DFT results

* Si$_{0.5}$Ge$_{0.5}$(100)(2×1) with two H per dimer (one on each atom), etch step (*Ge)(*Si)GeF2 + HF(g) + H2O(g) → (*Ge)GeF3 + *SiH + H2O(g) (HF breaking the Ge-Si back bond, with H2O as the proton's relay; once the site has reacted with 1 HF), at the Ge that starts bonded to F at 1.75, F at 1.77, Si at 2.39 and Ge at 2.43 Å, whose 2.39 Å bond breaks, 1.22 nm² cell: r2SCAN+rVV10 (remark: one random arrangement of the alloy) Ge-F distance at the transition state (a bond that the reaction forms) 1.78 Å, O-H distance at the transition state (a bond that the reaction forms) 0.97 Å, Si-H distance at the transition state (a bond that the reaction forms) 1.82 Å, fluorine–hydrogen separation in the transition state for the bond that breaks 2.48 Å, oxygen–hydrogen separation in the transition state for the bond that breaks 1.24 Å, germanium–silicon separation in the transition state for the bond that breaks 2.99 Å